Simulation summary

Ru₂FeMn (P4/mmm) | r²SCAN | mean Bader effective charge QB of Mn 0.71 e | mean Bader effective charge QB of Fe 0.53 e | mean Bader effective charge QB of Ru -0.62 e
CuPd₃Mn (C2/c) | r²SCAN | plasma frequency 3.98 eV | Fermi velocity vF (rms) 4.98 ×10⁵ m/s | ρ0λ product 16.8 ×10⁻¹⁶ Ω m² | lowest Drude plasma frequency 3.04 eV | ħω_p (max) 4.57 eV | resistivity scaling figure of merit ρλ for the best axis 13.2 ×10⁻¹⁶ Ω m²